Relaxed structures from a DFT study of In on Nb's site at the 1/2⟨111⟩ edge dislocation in Nb (Im-3m)

They can include metastable forms and reference structures, such as a clean host or a free molecule. Learned potentials proposed many of the starting structures, and made any amorphous part.

The defect in the dipole's cell (InNb413), relaxed in PBEsol with the first 230 atoms held:
414
Lattice="32.6508 0 0 0.5205 27.8185 -2.6723 0 0 8.0168" pbc="T T T"
Nb 25.284 17.039 -1.354
Nb 22.582 17.095 -1.353
Nb 23.793 21.912 -1.389
Nb 20.648 22.086 -1.402
Nb 17.668 22.239 -1.383
Nb 23.89 26.363 -1.35
Nb 20.927 26.477 -1.362
Nb 17.927 26.644 -1.361
Nb 14.924 26.809 -1.356
Nb 19.906 17.304 -1.349
Nb 17.246 17.505 -1.334
Nb 26.84 26.405 -1.327
Nb 3.302 5.685 -0.053
Nb 6.39 5.885 -0.086
Nb 21.847 19.557 -0.133
Nb 19.237 19.814 -0.052
Nb 19.835 24.319 -0.05
Nb 24.354 0.816 -0.009
Nb 21.44 0.858 -0.006
Nb 27.271 0.87 -0.011
Nb 18.482 0.978 -0.004
Nb 15.481 1.141 0.003
Nb 12.477 1.31 0.004
Nb 21.5 5.403 -0.008
Nb 24.36 5.384 -0.013
Nb 27.224 5.407 -0.016
Nb 18.624 5.462 0.002
Nb 30.104 5.469 -0.021
Nb 0.351 5.561 -0.037
Nb 15.724 5.557 0.021
Nb 12.765 5.692 0.037
Nb 21.573 10.046 -0.038
Nb 24.371 10.016 -0.019
Nb 27.172 10.042 0.006
Nb 18.805 10.137 -0.041
Nb 29.946 10.129 0.016
Nb 16.091 10.279 -0.03
Nb 13.425 10.468 -0.014
Nb 24.377 14.71 -0.019
Nb 21.621 14.776 -0.034
Nb 27.14 14.761 -0.001
Nb 18.927 14.946 -0.017
Nb 16.256 15.135 0.001
Nb 24.396 19.438 -0.031
Nb 25.882 24.14 0.009
Nb 22.866 24.154 -0.032
Nb 16.822 24.494 -0.044
Nb 9.659 5.895 0.06
Nb 4.67 8.166 1.25
Nb 7.227 8.385 1.241
Nb 20.5 3.145 1.339
Nb 23.394 3.094 1.328
Nb 26.281 3.11 1.319
Nb 17.57 3.249 1.349
Nb 29.187 3.184 1.31
Nb 32.135 3.3 1.299
Nb 2.482 3.455 1.286
Nb 5.515 3.633 1.29
Nb 8.533 3.694 1.328
Nb 20.587 7.726 1.312
Nb 23.418 7.691 1.316
Nb 26.255 7.699 1.328
Nb 29.085 7.746 1.334
Nb 17.778 7.8 1.318
Nb 31.895 7.833 1.331
Nb 15.009 7.916 1.344
Nb 2.006 7.959 1.305
Nb 20.691 12.442 1.295
Nb 23.449 12.367 1.309
Nb 26.223 12.377 1.333
Nb 28.975 12.471 1.346
Nb 17.977 12.588 1.302
Nb 15.299 12.77 1.318
Nb 23.482 17.05 1.316
Nb 26.185 17.077 1.317
Nb 20.791 17.225 1.321
Nb 18.135 17.444 1.333
Nb 24.929 21.908 1.348
Nb 21.684 22.006 1.252
Nb 18.651 22.197 1.285
Nb 21.92 26.427 1.311
Nb 24.873 26.358 1.333
Nb 27.831 26.449 1.347
Nb 18.929 26.586 1.311
Nb 15.924 26.755 1.314
Nb 14.587 3.4 1.363
Nb 11.556 3.588 1.361
Nb 12.324 8.103 1.392
Nb 9.76 8.363 1.449
Nb 22.695 19.476 2.53
Nb 31.067 5.497 2.647
Nb 1.327 5.598 2.631
Nb 4.307 5.744 2.611
Nb 7.445 5.911 2.619
Nb 22.504 10.029 2.639
Nb 19.723 10.1 2.63
Nb 16.988 10.227 2.637
Nb 22.532 14.739 2.639
Nb 19.82 14.884 2.649
Nb 20.125 19.745 2.602
Nb 17.428 19.921 2.644
Nb 20.848 24.253 2.623
Nb 17.82 24.44 2.623
Nb 22.415 0.834 2.666
Nb 25.322 0.824 2.663
Nb 19.474 0.93 2.667
Nb 28.252 0.904 2.662
Nb 16.484 1.085 2.673
Nb 13.477 1.254 2.675
Nb 19.585 5.438 2.669
Nb 22.454 5.392 2.662
Nb 25.314 5.388 2.658
Nb 28.182 5.424 2.655
Nb 16.697 5.521 2.687
Nb 13.761 5.641 2.702
Nb 10.708 5.841 2.738
Nb 25.306 10.019 2.662
Nb 28.101 10.064 2.683
Nb 30.86 10.171 2.688
Nb 14.311 10.4 2.653
Nb 11.655 10.622 2.663
Nb 25.303 14.714 2.66
Nb 17.146 15.073 2.667
Nb 25.23 19.433 2.723
Nb 23.873 24.131 2.653
Nb 26.89 24.174 2.693
Nb 5.519 8.267 3.889
Nb 22.733 21.94 3.919
Nb 21.468 3.121 4.008
Nb 24.356 3.092 3.997
Nb 27.246 3.13 3.988
Nb 18.552 3.208 4.018
Nb 30.165 3.218 3.98
Nb 0.478 3.348 3.967
Nb 15.587 3.345 4.031
Nb 12.568 3.525 4.036
Nb 6.523 3.672 3.973
Nb 9.539 3.677 4.014
Nb 21.529 7.71 3.985
Nb 24.364 7.689 3.992
Nb 27.2 7.711 4.003
Nb 18.711 7.77 3.987
Nb 30.025 7.771 4.008
Nb 0.172 7.871 3.996
Nb 15.926 7.873 4.006
Nb 2.905 8.016 3.965
Nb 13.208 8.029 4.043
Nb 8.07 8.384 3.988
Nb 21.606 12.408 3.969
Nb 24.373 12.36 3.989
Nb 27.144 12.4 4.012
Nb 18.876 12.534 3.97
Nb 16.19 12.708 3.986
Nb 24.383 17.029 3.989
Nb 21.682 17.154 3.994
Nb 19.022 17.378 4
Nb 16.354 17.561 4.016
Nb 19.643 22.148 3.95
Nb 16.693 22.278 3.967
Nb 22.907 26.388 3.986
Nb 25.856 26.374 4.014
Nb 19.931 26.53 3.982
Nb 16.925 26.699 3.984
Nb 10.613 8.295 4.126
Nb 26.003 21.923 4.066
Nb 23.555 19.439 5.239
Nb 20.999 19.66 5.246
Nb 23.385 0.819 5.338
Nb 26.294 0.843 5.334
Nb 20.46 0.89 5.339
Nb 29.24 0.946 5.333
Nb 17.484 1.03 5.343
Nb 14.479 1.197 5.348
Nb 20.543 5.418 5.339
Nb 23.407 5.386 5.333
Nb 26.268 5.395 5.329
Nb 29.142 5.445 5.326
Nb 32.032 5.528 5.313
Nb 2.31 5.639 5.299
Nb 5.342 5.82 5.266
Nb 23.437 10.02 5.318
Nb 26.24 10.027 5.343
Nb 20.645 10.069 5.304
Nb 17.893 10.18 5.306
Nb 15.199 10.337 5.321
Nb 12.541 10.544 5.335
Nb 23.452 14.719 5.317
Nb 26.226 14.729 5.34
Nb 20.717 14.826 5.315
Nb 18.036 15.011 5.334
Nb 18.34 19.873 5.304
Nb 24.876 24.126 5.34
Nb 21.859 24.197 5.301
Nb 18.825 24.383 5.294
Nb 15.83 24.543 5.306
Nb 17.661 5.49 5.352
Nb 14.746 5.596 5.37
Nb 11.752 5.76 5.393
Nb 8.58 5.912 5.356
Nb 29.026 10.093 5.359
Nb 31.768 10.217 5.36
Nb 26.088 19.455 5.444
Nb 31.147 3.257 6.648
Nb 1.477 3.4 6.634
Nb 3.794 8.084 6.621
Nb 6.368 8.347 6.551
Nb 22.526 12.383 6.646
Nb 19.78 12.485 6.64
Nb 22.432 3.104 6.676
Nb 25.318 3.097 6.667
Nb 19.529 3.174 6.687
Nb 28.215 3.155 6.657
Nb 16.581 3.294 6.699
Nb 13.58 3.459 6.709
Nb 10.547 3.64 6.699
Nb 7.53 3.692 6.659
Nb 19.647 7.746 6.658
Nb 22.473 7.699 6.658
Nb 25.31 7.691 6.669
Nb 28.143 7.726 6.677
Nb 16.848 7.834 6.669
Nb 30.961 7.8 6.679
Nb 1.093 7.912 6.66
Nb 14.101 7.968 6.701
Nb 8.903 8.386 6.742
Nb 25.299 12.364 6.67
Nb 28.062 12.431 6.688
Nb 17.082 12.647 6.652
Nb 14.409 12.833 6.669
Nb 11.458 8.194 6.768
Nb 27.978 17.198 -1.355
Nb 30.635 17.412 -1.365
Nb 0.68 17.585 -1.377
Nb 3.413 17.723 -1.368
Nb 6.22 17.719 -1.396
Nb 14.758 22.344 -1.365
Nb 9.023 22.439 -1.352
Nb 11.882 22.414 -1.357
Nb 6.178 22.496 -1.384
Nb 11.956 26.946 -1.353
Nb 14.549 17.657 -1.322
Nb 9.005 17.791 -1.343
Nb 11.797 17.754 -1.323
Nb 27.052 21.978 -1.276
Nb 30.104 22.17 -1.313
Nb 33.05 22.274 -1.326
Nb 3.295 22.354 -1.334
Nb 29.824 26.549 -1.327
Nb 32.828 26.709 -1.334
Nb 3.168 26.865 -1.346
Nb 6.12 26.98 -1.347
Nb 9.036 27.008 -1.348
Nb 30.231 0.994 -0.014
Nb 0.578 1.15 -0.024
Nb 3.583 1.311 -0.031
Nb 6.559 1.44 -0.03
Nb 9.507 1.446 -0.003
Nb 32.67 10.268 0.012
Nb 2.692 10.447 0.001
Nb 5.355 10.668 -0.002
Nb 10.76 10.689 -0.008
Nb 8.059 10.79 -0.005
Nb 29.84 14.923 -0.013
Nb 32.513 15.109 -0.025
Nb 2.558 15.289 -0.032
Nb 13.568 15.304 0.014
Nb 5.292 15.404 -0.029
Nb 10.835 15.42 0.012
Nb 8.06 15.464 -0.009
Nb 29.537 19.784 0.025
Nb 32.225 19.929 -0.008
Nb 2.324 20.036 -0.024
Nb 16.512 19.963 -0.017
In 5.235 20.1 -0.02
Nb 8.151 20.13 -0.014
Nb 10.942 20.112 -0.003
Nb 13.719 20.061 -0.003
Nb 28.913 24.284 0.029
Nb 31.932 24.455 0.02
Nb 2.254 24.584 0.001
Nb 13.863 24.628 -0.032
Nb 5.173 24.692 -0.003
Nb 8.062 24.723 -0.01
Nb 10.952 24.709 -0.022
Nb 26.936 19.527 0.104
Nb 31.681 12.626 1.341
Nb 1.708 12.811 1.33
Nb 4.395 12.992 1.315
Nb 12.625 12.957 1.338
Nb 7.133 13.1 1.32
Nb 9.905 13.089 1.341
Nb 28.863 17.275 1.318
Nb 31.522 17.473 1.307
Nb 1.573 17.623 1.298
Nb 15.457 17.612 1.348
Nb 4.311 17.68 1.329
Nb 7.122 17.807 1.306
Nb 9.923 17.793 1.342
Nb 1.352 22.313 1.339
Nb 15.724 22.313 1.301
Nb 7.1 22.422 1.318
Nb 9.958 22.429 1.322
Nb 12.835 22.397 1.319
Nb 30.823 26.605 1.343
Nb 1.175 26.767 1.33
Nb 4.159 26.916 1.321
Nb 12.937 26.906 1.318
Nb 7.096 26.998 1.321
Nb 10.003 26.994 1.319
Nb 12.717 17.728 1.355
Nb 28.096 22.056 1.379
Nb 31.088 22.212 1.359
Nb 4.222 22.464 1.364
Nb 1.581 1.202 2.643
Nb 4.579 1.36 2.639
Nb 0.751 15.171 2.644
Nb 6.211 15.442 2.639
Nb 3.348 20.057 2.6
Nb 14.841 24.587 2.637
Nb 11.917 24.685 2.647
Nb 31.23 1.04 2.652
Nb 10.49 1.407 2.676
Nb 7.542 1.463 2.65
Nb 0.912 10.32 2.68
Nb 3.577 10.522 2.67
Nb 6.257 10.724 2.669
Nb 8.96 10.78 2.669
Nb 28.045 14.808 2.669
Nb 30.73 14.985 2.654
Nb 3.451 15.303 2.655
Nb 14.467 15.253 2.683
Nb 11.75 15.392 2.687
Nb 8.997 15.452 2.67
Nb 27.783 19.626 2.746
Nb 30.432 19.845 2.689
Nb 0.545 19.97 2.654
Nb 14.654 20.034 2.668
Nb 6.203 20.115 2.737
Nb 9.019 20.127 2.661
Nb 11.843 20.101 2.675
Nb 29.926 24.347 2.701
Nb 32.927 24.504 2.688
Nb 3.213 24.661 2.692
Nb 6.14 24.702 2.658
Nb 9.033 24.736 2.658
Nb 3.492 3.519 3.958
Nb 29.882 12.518 4.018
Nb 32.577 12.689 4.01
Nb 2.601 12.878 4
Nb 13.519 12.896 4.003
Nb 5.298 13.042 3.987
Nb 8.057 13.112 4.001
Nb 10.82 13.058 4.017
Nb 27.086 17.131 3.988
Nb 29.749 17.35 3.987
Nb 32.418 17.533 3.974
Nb 2.498 17.684 3.972
Nb 13.637 17.698 4.025
Nb 5.262 17.762 3.976
Nb 8.055 17.808 3.992
Nb 10.867 17.778 4.018
Nb 29.107 22.118 4.041
Nb 32.068 22.246 4.027
Nb 2.331 22.336 4.009
Nb 5.2 22.411 3.998
Nb 8.053 22.43 3.994
Nb 10.925 22.424 3.991
Nb 13.799 22.37 3.984
Nb 28.823 26.499 4.018
Nb 31.825 26.66 4.013
Nb 2.178 26.814 4.002
Nb 13.929 26.862 3.99
Nb 5.142 26.95 3.995
Nb 8.062 27.003 3.994
Nb 10.977 26.974 3.991
Nb 4.259 20.083 5.24
Nb 32.228 1.096 5.322
Nb 2.583 1.258 5.316
Nb 5.571 1.408 5.311
Nb 11.484 1.363 5.348
Nb 8.524 1.465 5.333
Nb 1.804 10.382 5.348
Nb 4.464 10.596 5.341
Nb 9.86 10.74 5.339
Nb 7.158 10.772 5.338
Nb 28.946 14.862 5.337
Nb 31.623 15.05 5.323
Nb 1.648 15.226 5.314
Nb 4.377 15.383 5.32
Nb 7.15 15.419 5.309
Nb 9.918 15.443 5.35
Nb 31.341 19.891 5.341
Nb 1.464 20.003 5.326
Nb 15.587 20.002 5.334
Nb 9.949 20.122 5.34
Nb 12.785 20.083 5.337
Nb 9.991 24.721 5.325
Nb 12.887 24.66 5.316
Nb 7.117 24.755 5.318
Nb 15.365 15.196 5.351
Nb 12.663 15.35 5.361
Nb 28.652 19.712 5.389
Nb 7.117 20.118 5.377
Nb 27.902 24.223 5.371
Nb 30.932 24.403 5.37
Nb 1.259 24.554 5.353
Nb 4.199 24.652 5.354
Nb 4.505 3.581 6.631
Nb 30.784 12.571 6.689
Nb 0.817 12.748 6.681
Nb 3.493 12.937 6.667
Nb 11.727 13.009 6.688
Nb 6.21 13.077 6.662
Nb 8.987 13.104 6.683

The defect in the perfect supercell (InNb215), relaxed in PBEsol with the first 40 atoms held:
216
Lattice="22.6749 0 0 11.3375 20.8283 4.0084 0 0 8.0168" pbc="T T T"
Nb 14.172 0 0
Nb 15.117 0 2.672
Nb 15.117 9.257 2.672
Nb 9.448 13.886 2.672
Nb 12.282 13.886 2.672
Nb 15.117 13.886 2.672
Nb 17.951 13.886 2.672
Nb 14.172 2.314 4.008
Nb 14.172 6.943 4.008
Nb 14.172 11.571 4.008
Nb 22.675 16.2 4.008
Nb 25.509 16.2 4.008
Nb 28.344 16.2 4.008
Nb 13.227 0 5.345
Nb 13.227 9.257 5.345
Nb 10.393 13.886 5.345
Nb 13.227 13.886 5.345
Nb 16.061 13.886 5.345
Nb 18.896 13.886 5.345
Nb 24.565 18.514 5.345
Nb 27.399 18.514 5.345
Nb 12.282 11.571 6.681
Nb 15.117 11.571 6.681
Nb 20.785 16.2 6.681
Nb 23.62 16.2 6.681
Nb 26.454 16.2 6.681
Nb 29.288 16.2 6.681
Nb 14.172 9.257 8.017
Nb 11.338 13.886 8.017
Nb 14.172 13.886 8.017
Nb 17.006 13.886 8.017
Nb 25.509 18.514 8.017
Nb 13.227 11.571 9.353
Nb 16.061 11.571 9.353
Nb 21.73 16.2 9.353
Nb 24.565 16.2 9.353
Nb 27.399 16.2 9.353
Nb 30.233 16.2 9.353
Nb 23.62 18.514 10.689
Nb 26.454 18.514 10.689
Nb 5.667 0.007 0.005
Nb 8.507 -0.001 0
Nb 11.34 -0.001 0.001
Nb 17.006 -0.001 -0.001
Nb 19.838 0 0.001
Nb 4.715 2.324 1.328
Nb 7.549 2.313 1.339
Nb 10.394 2.309 1.339
Nb 13.23 2.314 1.337
Nb 16.061 2.315 1.334
Nb 18.89 2.312 1.339
Nb 21.723 2.309 1.338
Nb 7.549 6.939 1.336
Nb 10.392 6.947 1.341
Nb 13.228 6.943 1.337
Nb 18.891 6.948 1.338
Nb 21.723 6.951 1.34
Nb 1.862 2.24 1.371
Nb 24.537 7.015 1.369
Nb 23.624 4.63 2.621
Nb 3.783 0.006 2.663
Nb 9.449 0 2.672
Nb 12.281 0 2.673
Nb 17.951 0 2.671
Nb 20.779 0 2.673
Nb 6.623 4.628 2.669
Nb 9.451 4.627 2.679
Nb 12.284 4.628 2.672
Nb 15.117 4.628 2.672
Nb 17.951 4.631 2.679
Nb 20.794 4.629 2.671
Nb 6.627 9.262 2.671
Nb 9.45 9.257 2.674
Nb 12.28 9.256 2.672
Nb 17.95 9.259 2.671
Nb 20.779 9.259 2.673
Nb 23.605 9.295 2.689
Nb 26.457 9.253 2.663
Nb 23.619 13.885 2.672
Nb 29.29 13.887 2.673
Nb 3.808 4.627 2.759
Nb 2.835 2.306 4.012
Nb 5.66 2.317 4.005
Nb 8.506 2.313 4.008
Nb 11.343 2.314 4.008
Nb 17.003 2.314 4.008
Nb 19.838 2.316 4.009
Nb 22.684 2.317 4.012
Nb 5.66 6.94 4.004
Nb 8.506 6.941 4.008
Nb 11.341 6.943 4.009
Nb 17.002 6.944 4.009
Nb 19.838 6.944 4.009
Nb 22.684 6.941 4.012
Nb 25.509 6.952 4.005
Nb 8.506 11.574 4.008
Nb 11.341 11.572 4.01
Nb 17.004 11.574 4.007
Nb 19.838 11.576 4.006
Nb 22.674 11.572 4.006
Nb 25.508 11.576 4.007
Nb 28.342 11.57 4.009
Nb 11.336 16.198 4.009
Nb 14.171 16.197 4.009
Nb 17.007 16.198 4.01
Nb 19.84 16.203 4.011
Nb 31.178 16.201 4.007
Nb 7.565 -0.001 5.344
Nb 10.395 -0.002 5.346
Nb 16.064 0.002 5.345
Nb 18.894 0.001 5.343
Nb 7.55 4.629 5.346
Nb 10.394 4.627 5.338
Nb 13.227 4.629 5.344
Nb 16.06 4.629 5.344
Nb 18.893 4.63 5.338
Nb 21.721 4.63 5.348
Nb 24.536 4.631 5.258
Nb 7.565 9.258 5.344
Nb 10.393 9.257 5.346
Nb 16.063 9.257 5.344
Nb 18.895 9.258 5.344
Nb 21.718 9.265 5.34
Nb 27.414 9.296 5.325
Nb 7.558 13.887 5.346
Nb 21.728 13.889 5.345
Nb 24.563 13.89 5.344
Nb 27.399 13.886 5.342
Nb 10.387 18.511 5.341
Nb 13.226 18.509 5.342
Nb 16.062 18.51 5.345
Nb 18.895 18.515 5.346
Nb 21.73 18.514 5.345
Nb 30.229 18.511 5.345
Nb 1.887 0.004 5.353
Nb 4.72 4.627 5.396
Nb 24.561 9.252 5.354
Nb 3.806 2.243 6.648
Nb 26.481 7.017 6.645
Nb 6.621 2.307 6.678
Nb 9.454 2.309 6.679
Nb 12.284 2.314 6.682
Nb 15.116 2.315 6.679
Nb 17.952 2.31 6.676
Nb 20.795 2.318 6.681
Nb 23.627 2.326 6.689
Nb 6.622 6.948 6.679
Nb 9.454 6.946 6.678
Nb 12.283 6.942 6.683
Nb 15.114 6.943 6.68
Nb 17.951 6.948 6.677
Nb 20.795 6.944 6.678
Nb 23.629 6.934 6.689
Nb 6.62 11.574 6.684
Nb 9.453 11.575 6.681
Nb 17.951 11.572 6.68
Nb 20.786 11.571 6.68
Nb 23.619 11.576 6.68
Nb 26.455 11.577 6.683
Nb 9.448 16.199 6.68
Nb 12.283 16.201 6.683
Nb 15.118 16.196 6.681
Nb 17.953 16.197 6.681
Nb 12.268 20.79 6.7
Nb 17.964 20.821 6.685
Nb 22.675 0.006 8.016
In 2.834 4.629 8.017
Nb 5.752 4.623 8.017
Nb 8.547 4.629 8.019
Nb 11.336 4.628 8.016
Nb 14.172 4.628 8.017
Nb 17.008 4.63 8.017
Nb 19.797 4.629 8.015
Nb 22.591 4.634 8.017
Nb 5.669 9.251 8.017
Nb 8.506 9.257 8.016
Nb 11.338 9.258 8.018
Nb 17.004 9.258 8.016
Nb 19.837 9.258 8.017
Nb 22.677 9.251 8.012
Nb 25.51 9.264 8.019
Nb 8.503 13.885 8.018
Nb 19.841 13.883 8.014
Nb 22.675 13.887 8.016
Nb 25.511 13.889 8.016
Nb 28.345 13.888 8.016
Nb 11.339 18.516 8.017
Nb 14.174 18.51 8.018
Nb 17.007 18.514 8.019
Nb 19.843 18.51 8.02
Nb 22.677 18.512 8.018
Nb 28.341 18.514 8.016
Nb 31.175 18.512 8.017
Nb 4.717 6.931 9.344
Nb 21.726 11.573 9.345
Nb 24.565 11.579 9.349
Nb 16.076 20.792 9.336
Nb 16.06 6.944 9.352
Nb 7.561 11.572 9.353
Nb 10.394 11.571 9.354
Nb 18.893 11.575 9.351
Nb 27.401 11.575 9.352
Nb 10.392 16.199 9.353
Nb 13.227 16.196 9.354
Nb 16.063 16.201 9.353
Nb 18.895 16.198 9.355
Nb 33.055 20.823 9.354
Nb 20.786 13.888 10.687
Nb 26.455 13.89 10.688
Nb 12.28 18.511 10.69
Nb 15.117 18.507 10.693
Nb 17.956 18.513 10.696
Nb 20.788 18.511 10.691
Nb 29.288 18.515 10.689
Nb 32.121 18.514 10.689
Nb 14.171 20.821 12.023
